| Formula | Symmetry | Method | Remark | Formation energy [eV/atom] |
|---|---|---|---|---|
| cubic ordered Hf0.75Zr0.25N | #221 | LDA | doubtful: it includes the strain energy of another functional's geometry | -2.40 |